Simulation summary

crystal, system, theory, remark, principal ⁶⁹Ga hyperfine value (smallest in size) [MHz], principal ⁶⁹Ga hyperfine value (middle in size) [MHz], principal ⁶⁹Ga hyperfine value (largest in size) [MHz]
GaN, "Ga_i–Cd_Ga, charge +1, spin 1/2, about Cs symmetry, nucleus: Ga with 3 N at 1.93 to 2.02 Å, 1 Cd at 2.43 Å and 5 Ga at 2.46 to 2.60 Å, part of the defect and with the most spin", DFT-HSE06, this charge is never the stable one; the isotropic part lacks core polarization, 4187, 4187, 4378